Calculated properties

SrNi2F6 (10-10) in P-31m, outermost layer a half layer of SrF2, subsurface Ni
functional: r2SCAN+U
local moment on the nickel atoms nearest the surface: 1.71 μ_B

SrVHTeO6 (100) in P2_1/c, outermost layer O, subsurface VO, from the bulk band edges
functional: r2SCAN meta-GGA
electron affinity: 4.5 eV

chalcopyrite AgGaS2 in I-42d, Co on Ga's site
functional: HSE06 hybrid DFT
zero-phonon line energy E_ZPL for capture of an electron by the defect with charge 0: 1.98 eV
Franck-Condon shift d_FC for capture of an electron by a center of charge 0: 0.23 eV
average vibrational quantum for electron capture by a centre of charge 0: 40 meV
Huang–Rhys factor S (lower bound, electron capture, q = 0): 5.7
classical activation energy for non-radiative electron capture by a centre of charge 0: 3.39 eV
emission peak energy for radiative electron capture in charge state 0: 1.75 eV

Cd3BeTe4 in P-43m, Li_Be
functional: HSE06 hybrid DFT
acceptor ionization energy (0/1−): 0.13 eV
(0/1−) CTL below the CBM: 1.97 eV

Mg5ZnO6 in C2/m, (131) surface, ending in Mg5ZnO6 over Mg5ZnO6, from the bulk band edges
functional: r2SCAN meta-GGA
ionization potential (IP): 5.2 eV

Zn3BeTe4 in I-42m, Zn_Te
functional: r2SCAN+rVV10 with HSE06 band edges
(2+/1+) CTL above the VBM: 0.61 eV
(2+/1+) CTL below the CBM: 2.17 eV
(1+/0) CTL above the VBM: 0.89 eV
donor ionization energy (1+/0): 1.89 eV
acceptor ionization energy (0/1−): 1.46 eV
(0/1−) CTL below the CBM: 1.33 eV

Au3F8 in P2_1/c
functional: r2SCAN+rVV10
total magnetic moment per atom: 0.1 μB per atom

Ba2Nb2TeO10 in Pbca, Ba migration by the vacancy mechanism, charge: 2, path: the easiest
functional: HSE06 on a learned potential's paths
diffusion energy barrier: 1.34 eV